Calculated properties

Task: estimate the HSE06 + SOC result for electron transport in irarsite (IrAsS) [P2₁3, cubic].
Answer: thermopower S with 1e+18 carriers/cm³ at 600 K -578 uV/K, thermopower S with 1e+19 carriers/cm³ at 600 K -383 uV/K, thermopower S with 1e+20 carriers/cm³ at 600 K -217 uV/K and thermopower S with 1e+21 carriers/cm³ at 600 K -140 uV/K

Q: What does r2SCAN + SOC give for hole carriers in TlGaSe₂ [I4/mcm, tetragonal] (remark: The undoped crystal's own electrons and holes change the coefficient by 10 μV/K or more up to 10¹⁸ per cm³ at 600 K and up to 10¹⁹ at 900 K, and the second set's often at heavier doping and lower temperature too. Those values hang on the gap, and on giving electrons and holes the same relaxation time. r2SCAN usually makes a gap too narrow. HSE06 gives these bands a gap of 0.73 eV)?
A: The thermopower S with 1e+18 carriers/cm³ at 600 K is 506 uV/K, the thermopower S with 1e+19 carriers/cm³ at 600 K is 370 uV/K, the thermopower S with 1e+20 carriers/cm³ at 600 K is 179 uV/K and the thermopower S with 1e+21 carriers/cm³ at 600 K is 46 uV/K.

Q: What does r2SCAN + SOC give for hole carriers in MgPtAu₂O₄ [P2/m, monoclinic] (remark: The undoped crystal's own electrons and holes change the coefficient by 10 μV/K or more up to 10¹⁹ per cm³ at 300 K, up to 10¹⁹ at 600 K and up to 10²⁰ at 900 K, and the second set's often at heavier doping and lower temperature too. Those values hang on the gap, and on giving electrons and holes the same relaxation time. r2SCAN usually makes a gap too narrow. HSE06 gives these bands a gap of 0.75 eV)?
A: The thermopower S with 1e+18 carriers/cm³ at 600 K is 38 uV/K, the thermopower S with 1e+19 carriers/cm³ at 600 K is 80 uV/K, the thermopower S with 1e+20 carriers/cm³ at 600 K is 132 uV/K and the thermopower S with 1e+21 carriers/cm³ at 600 K is 62 uV/K.

Task: estimate the r2SCAN + SOC result for electron transport in Sr₇W₄O₁₉ [C2/m, monoclinic].
Answer: thermopower S with 1e+18 carriers/cm³ at 600 K -712 uV/K, thermopower S with 1e+19 carriers/cm³ at 600 K -514 uV/K, thermopower S with 1e+20 carriers/cm³ at 600 K -315 uV/K and thermopower S with 1e+21 carriers/cm³ at 600 K -116 uV/K

Task: estimate the r2SCAN + SOC result for hole carriers in Ir₄Si₅ [P2₁/m, monoclinic] (remark: The undoped crystal's own electrons and holes change the coefficient by 10 μV/K or more up to 10²¹ per cm³ at 300 K, up to 10²¹ at 600 K and up to 10²¹ at 900 K, and the second set's often at heavier doping and lower temperature too. Those values, of which some even have their sign reversed, hang on the overlap, and on giving electrons and holes the same relaxation time. HSE06 gives these bands no gap).
Answer: thermopower S with 1e+18 carriers/cm³ at 600 K -3 uV/K, thermopower S with 1e+19 carriers/cm³ at 600 K -3 uV/K, thermopower S with 1e+20 carriers/cm³ at 600 K -3 uV/K and thermopower S with 1e+21 carriers/cm³ at 600 K -5 uV/K

Task: estimate the r2SCAN + SOC result for electron transport in Cs₂RbYF₆ [Fm3̄m, cubic].
Answer: thermopower S with 1e+18 carriers/cm³ at 600 K -490 uV/K, thermopower S with 1e+19 carriers/cm³ at 600 K -294 uV/K and thermopower S with 1e+20 carriers/cm³ at 600 K -121 uV/K

Q: What does HSE06 + SOC give for hole carriers in CdGa₂SnAs₄ [I4̄2m, tetragonal]?
A: The thermopower S with 1e+18 carriers/cm³ at 600 K is 531 uV/K, the thermopower S with 1e+19 carriers/cm³ at 600 K is 343 uV/K, the thermopower S with 1e+20 carriers/cm³ at 600 K is 178 uV/K and the thermopower S with 1e+21 carriers/cm³ at 600 K is 75 uV/K.

Q: What does r2SCAN + SOC give for electrons in InTeBr [P21/c]?
A: The thermopower S with 1e+18 carriers/cm³ at 600 K is -608 uV/K, the thermopower S with 1e+19 carriers/cm³ at 600 K is -410 uV/K, the thermopower S with 1e+20 carriers/cm³ at 600 K is -218 uV/K and the thermopower S with 1e+21 carriers/cm³ at 600 K is -71 uV/K.

Task: estimate the r2SCAN + SOC result for hole carriers in lautite (CuAsS) [Pnma, orthorhombic] (remark: The undoped crystal's own electrons and holes change the coefficient by 10 μV/K or more up to 10¹⁹ per cm³ at 300 K, up to 10²⁰ at 600 K and up to 10²⁰ at 900 K, and the second set's often at heavier doping and lower temperature too. Those values, of which some even have their sign reversed, hang on the overlap, and on giving electrons and holes the same relaxation time. r2SCAN can close a real gap. HSE06 gives these bands a gap of 0.57 eV).
Answer: thermopower S with 1e+18 carriers/cm³ at 600 K -65 uV/K, thermopower S with 1e+19 carriers/cm³ at 600 K -42 uV/K, thermopower S with 1e+20 carriers/cm³ at 600 K 104 uV/K and thermopower S with 1e+21 carriers/cm³ at 600 K 78 uV/K

Task: estimate the r2SCAN + SOC result for electron transport in ordered Mg₀.₇₅Cd₀.₂₅S [P4̄3m, cubic].
Answer: thermopower S with 1e+18 carriers/cm³ at 600 K -411 uV/K, thermopower S with 1e+19 carriers/cm³ at 600 K -220 uV/K and thermopower S with 1e+20 carriers/cm³ at 600 K -74 uV/K

Q: What does HSE06 + SOC give for electron transport in B20 RuSi?
A: The thermopower S with 1e+18 carriers/cm³ at 600 K is -154 uV/K, the thermopower S with 1e+19 carriers/cm³ at 600 K is -578 uV/K, the thermopower S with 1e+20 carriers/cm³ at 600 K is -436 uV/K and the thermopower S with 1e+21 carriers/cm³ at 600 K is -237 uV/K.

Task: estimate the HSE06 + SOC result for hole carriers in Sr₂CdAs₂ [Cmc2₁, orthorhombic].
Answer: thermopower S with 1e+18 carriers/cm³ at 600 K 540 uV/K, thermopower S with 1e+19 carriers/cm³ at 600 K 346 uV/K, thermopower S with 1e+20 carriers/cm³ at 600 K 178 uV/K and thermopower S with 1e+21 carriers/cm³ at 600 K 70 uV/K

Q: What does r2SCAN + SOC give for electron transport in hexagonal Ga₂S₃ [P6₁, hexagonal]?
A: The thermopower S with 1e+18 carriers/cm³ at 600 K is -433 uV/K, the thermopower S with 1e+19 carriers/cm³ at 600 K is -242 uV/K, the thermopower S with 1e+20 carriers/cm³ at 600 K is -107 uV/K and the thermopower S with 1e+21 carriers/cm³ at 600 K is -74 uV/K.

Q: What does r2SCAN + SOC give for holes in Cd5(BO3)3F [Cm] (remark: The holes are so heavy that they may hop rather than move in bands, which the calculation assumes)?
A: The thermopower S with 1e+18 carriers/cm³ at 600 K is 823 uV/K, the thermopower S with 1e+19 carriers/cm³ at 600 K is 624 uV/K, the thermopower S with 1e+20 carriers/cm³ at 600 K is 426 uV/K and the thermopower S with 1e+21 carriers/cm³ at 600 K is 227 uV/K.

Task: estimate the r2SCAN + SOC result for hole carriers in ScGaO₃ [C2/c, monoclinic].
Answer: thermopower S with 1e+18 carriers/cm³ at 600 K 726 uV/K, thermopower S with 1e+19 carriers/cm³ at 600 K 528 uV/K, thermopower S with 1e+20 carriers/cm³ at 600 K 331 uV/K and thermopower S with 1e+21 carriers/cm³ at 600 K 140 uV/K

Task: estimate the r2SCAN + SOC result for hole carriers in TmRh₃C [Pm3̄m, cubic] (remark: The undoped crystal's own electrons and holes change the coefficient by 10 μV/K or more up to 10²⁰ per cm³ at 300 K, up to 10²¹ at 600 K and up to 10²¹ at 900 K, and the second set's often at heavier doping and lower temperature too. Those values, of which some even have their sign reversed, hang on the overlap, and on giving electrons and holes the same relaxation time. r2SCAN can close a real gap. In the DFT code and without spin-orbit coupling, HSE06 gives these bands no gap).
Answer: thermopower S with 1e+18 carriers/cm³ at 600 K -8 uV/K, thermopower S with 1e+19 carriers/cm³ at 600 K -8 uV/K, thermopower S with 1e+20 carriers/cm³ at 600 K -4 uV/K and thermopower S with 1e+21 carriers/cm³ at 600 K 48 uV/K

Q: What does r2SCAN + SOC give for holes in Sr2(NO3)(OH)3 [P-62m] (remark: The holes are so heavy that they may hop rather than move in bands, which the calculation assumes)?
A: The thermopower S with 1e+18 carriers/cm³ at 600 K is 856 uV/K, the thermopower S with 1e+19 carriers/cm³ at 600 K is 657 uV/K, the thermopower S with 1e+20 carriers/cm³ at 600 K is 459 uV/K and the thermopower S with 1e+21 carriers/cm³ at 600 K is 262 uV/K.

Q: What does r2SCAN + SOC give for electron transport in Na₂TeO₃ [P2₁/c, monoclinic]?
A: The thermopower S with 1e+18 carriers/cm³ at 600 K is -673 uV/K, the thermopower S with 1e+19 carriers/cm³ at 600 K is -475 uV/K, the thermopower S with 1e+20 carriers/cm³ at 600 K is -280 uV/K and the thermopower S with 1e+21 carriers/cm³ at 600 K is -106 uV/K.

Q: What does r2SCAN + SOC give for holes in Ca4MgSi2N6 [Fddd]?
A: The thermopower S with 1e+18 carriers/cm³ at 600 K is 727 uV/K, the thermopower S with 1e+19 carriers/cm³ at 600 K is 528 uV/K, the thermopower S with 1e+20 carriers/cm³ at 600 K is 330 uV/K and the thermopower S with 1e+21 carriers/cm³ at 600 K is 132 uV/K.

Task: estimate the HSE06 + SOC result for hole carriers in Y₆MoO₁₂ [R3̄, rhombohedral].
Answer: thermopower S with 1e+18 carriers/cm³ at 600 K 824 uV/K, thermopower S with 1e+19 carriers/cm³ at 600 K 626 uV/K, thermopower S with 1e+20 carriers/cm³ at 600 K 427 uV/K and thermopower S with 1e+21 carriers/cm³ at 600 K 229 uV/K

Q: What does HSE06 + SOC give for electron transport in MgInGaTe₄ [I4̄, tetragonal]?
A: The thermopower S with 1e+18 carriers/cm³ at 600 K is -592 uV/K, the thermopower S with 1e+19 carriers/cm³ at 600 K is -397 uV/K, the thermopower S with 1e+20 carriers/cm³ at 600 K is -219 uV/K and the thermopower S with 1e+21 carriers/cm³ at 600 K is -96 uV/K.

Q: What does HSE06 + SOC give for electron transport in Cu₂SiTe₂Se [Cmc2₁, orthorhombic]?
A: The thermopower S with 1e+18 carriers/cm³ at 600 K is -605 uV/K, the thermopower S with 1e+19 carriers/cm³ at 600 K is -408 uV/K, the thermopower S with 1e+20 carriers/cm³ at 600 K is -220 uV/K and the thermopower S with 1e+21 carriers/cm³ at 600 K is -74 uV/K.

Task: estimate the r2SCAN + SOC result for electron transport in austinite (CaZn(AsO₄)(OH)).
Answer: thermopower S with 1e+18 carriers/cm³ at 600 K -474 uV/K, thermopower S with 1e+19 carriers/cm³ at 600 K -279 uV/K and thermopower S with 1e+20 carriers/cm³ at 600 K -110 uV/K

Q: What does r2SCAN + SOC give for electron transport in ordered Cd₀.₅Zn₀.₅SiP₂ [I4̄, tetragonal]?
A: The thermopower S with 1e+18 carriers/cm³ at 600 K is -572 uV/K, the thermopower S with 1e+19 carriers/cm³ at 600 K is -378 uV/K, the thermopower S with 1e+20 carriers/cm³ at 600 K is -204 uV/K and the thermopower S with 1e+21 carriers/cm³ at 600 K is -76 uV/K.

Q: What does r2SCAN + SOC give for electron transport in ordered GeTe₀.₂₅Se₀.₇₅ [Pmn2₁, orthorhombic] (remark: The undoped crystal's own electrons and holes change the coefficient by 10 μV/K or more up to 10¹⁸ per cm³ at 600 K and up to 10¹⁹ at 900 K, and the second set's often at heavier doping and lower temperature too. Those values, of which some even have their sign reversed, hang on the gap, and on giving electrons and holes the same relaxation time. r2SCAN usually makes a gap too narrow. HSE06 gives these bands a gap of 0.81 eV)?
A: The thermopower S with 1e+18 carriers/cm³ at 600 K is -542 uV/K, the thermopower S with 1e+19 carriers/cm³ at 600 K is -400 uV/K, the thermopower S with 1e+20 carriers/cm³ at 600 K is -220 uV/K and the thermopower S with 1e+21 carriers/cm³ at 600 K is -103 uV/K.

Q: What does HSE06 + SOC give for hole carriers in maleevite (BaSi₂B₂O₈) (remark: The holes are so heavy that they may hop rather than move in bands, which the calculation assumes)?
A: The thermopower S with 1e+18 carriers/cm³ at 600 K is 797 uV/K, the thermopower S with 1e+19 carriers/cm³ at 600 K is 599 uV/K, the thermopower S with 1e+20 carriers/cm³ at 600 K is 400 uV/K and the thermopower S with 1e+21 carriers/cm³ at 600 K is 199 uV/K.

Task: estimate the HSE06 + SOC result for hole carriers in ZnSb₂O₆ [P4₂/mnm, tetragonal].
Answer: thermopower S with 1e+18 carriers/cm³ at 600 K 797 uV/K, thermopower S with 1e+19 carriers/cm³ at 600 K 599 uV/K, thermopower S with 1e+20 carriers/cm³ at 600 K 401 uV/K and thermopower S with 1e+21 carriers/cm³ at 600 K 205 uV/K

Task: estimate the r2SCAN + SOC result for hole carriers in Sr₃ZnPtO₆ [R3̄c, rhombohedral].
Answer: thermopower S with 1e+18 carriers/cm³ at 600 K 770 uV/K, thermopower S with 1e+19 carriers/cm³ at 600 K 571 uV/K, thermopower S with 1e+20 carriers/cm³ at 600 K 372 uV/K and thermopower S with 1e+21 carriers/cm³ at 600 K 168 uV/K

Q: What does HSE06 + SOC give for holes in KCd(CO3)F [P-6c2] (remark: The holes are so heavy that they may hop rather than move in bands, which the calculation assumes)?
A: The thermopower S with 1e+18 carriers/cm³ at 600 K is 857 uV/K, the thermopower S with 1e+19 carriers/cm³ at 600 K is 658 uV/K, the thermopower S with 1e+20 carriers/cm³ at 600 K is 460 uV/K and the thermopower S with 1e+21 carriers/cm³ at 600 K is 259 uV/K.

Task: estimate the HSE06 + SOC result for electrons in Sr2P2TeO9 [P-1].
Answer: thermopower S with 1e+18 carriers/cm³ at 600 K -666 uV/K, thermopower S with 1e+19 carriers/cm³ at 600 K -467 uV/K, thermopower S with 1e+20 carriers/cm³ at 600 K -269 uV/K and thermopower S with 1e+21 carriers/cm³ at 600 K -78 uV/K

Q: What does r2SCAN + SOC give for hole carriers in AsTeSe [C2/m, monoclinic] (remark: The undoped crystal's own electrons and holes change the coefficient by 10 μV/K or more up to 10¹⁹ per cm³ at 600 K and up to 10¹⁹ at 900 K, and the second set's often at heavier doping and lower temperature too. Those values hang on the gap, and on giving electrons and holes the same relaxation time. r2SCAN usually makes a gap too narrow. HSE06 gives these bands a gap of 0.43 eV)?
A: The thermopower S with 1e+18 carriers/cm³ at 600 K is 150 uV/K, the thermopower S with 1e+19 carriers/cm³ at 600 K is 285 uV/K, the thermopower S with 1e+20 carriers/cm³ at 600 K is 190 uV/K and the thermopower S with 1e+21 carriers/cm³ at 600 K is 56 uV/K.

Q: What does r2SCAN + SOC give for electron transport in Sr₃Mo₂N₆ [Imm2, orthorhombic]?
A: The thermopower S with 1e+18 carriers/cm³ at 600 K is -597 uV/K, the thermopower S with 1e+19 carriers/cm³ at 600 K is -399 uV/K, the thermopower S with 1e+20 carriers/cm³ at 600 K is -207 uV/K and the thermopower S with 1e+21 carriers/cm³ at 600 K is -65 uV/K.